| formula | symmetry | method | result |
|---|---|---|---|
| tetragonal ScCo₂BSi | I4mm | PBEsol+DMFT | largest lasting moment of a d shell in the paramagnet 0.077 μB; largest instantaneous moment of a d shell 1.388 μB; mass enhancement of the quasiparticles 1.173 |
| cubic ScFe | Pm-3m | DFT-LDA | volume 14.0 Å³/atom |